Simulation summary

1. Y₂AsPSe₈ (C2, no. 5): SevenNet-0+D3(BJ) (machine-learned potential) (remark: doubtful: it relaxed to a cell whose proportions differ from the given one's by over 8%) B0 36 GPa
2. Yb6LuScO2 (Fm-3m): PBEsol B0 53 GPa
3. RuCo₂Si₃ (P4/mmm, no. 123): PBEsol B0 252 GPa
4. ordered Pd₂Ge₀.₅Si₀.₅ (P4/mmm, no. 123): PET-OMat-S (machine-learned potential) B0 140 GPa
5. B2 YRh (Pm3̄m, no. 221): PBEsol B0 121 GPa
6. Mn₃SnAs (P4̄m2, no. 115): r2SCAN (remark: doubtful: the cell is unstable against strain in DFT) B0 57 GPa
7. NbTi₂SiC₄ (P3m1, no. 156): MACE-MPA-0 (machine-learned potential) B0 155 GPa
8. La₂Mn₂O₃S₂ (I4/mmm, no. 139): PBEsol B0 84 GPa
9. Sr₂Ga₂Si₂PN₅ (P1, no. 1): PBEsol B0 131 GPa
10. K4IBrCl2F4 (Amm2): PBEsol B0 20 GPa
11. LaPtP (I4₁md, no. 109): PET-MAD-S 1.6 (machine-learned potential) B0 98 GPa
12. Pt₄AgTi₅ (Pmmm, no. 47): EAM (force field) B0 137 GPa
13. CaTeF₆ (C2/m, no. 12): HSE06 B0 21 GPa
14. CaAuO₂ (C2/m, no. 12): PBEsol B0 103 GPa
15. ordered Hf₀.₂₅Zr₀.₇₅Ge (Cm, no. 8): PET-OMAD-S (machine-learned potential) B0 124 GPa
16. BaYPd₂Al₄ (Amm2, no. 38): HSE06 B0 65 GPa
17. YCd₂BiO₆ (R3, no. 146): PBEsol B0 140 GPa
18. CdHgZn₂Te₄ (Cm, no. 8): Stillinger-Weber (force field) B0 48 GPa
19. RhAg4 (I4/m): HSE06 B0 113 GPa
20. RbNaAsH (P3m1, no. 156): PET-OMat-S (machine-learned potential) B0 14 GPa
21. ScIn₅N₆ (P4̄m2, no. 115): PBEsol B0 138 GPa
22. AlSnS₂ (I4/mcm, no. 140): PBEsol B0 43 GPa
23. Ba3In4O9 (R32): PBEsol B0 116 GPa
24. MgBe₂Se₃ (Cc, no. 9): PET-OMAD-S (machine-learned potential) B0 64 GPa